Computed values

fcc Ag symmetric tilt Σ5 (210)/[001] GB with H solute, site of lowest segregation energy, one solute atom per 0.75 nm²; r2SCAN; nearest Ag neighbor distance of the H solute 1.90 Å; Bader charge on the H solute atom -0.20 e; volume of the Voronoi polyhedron around the H solute 10.9 Å³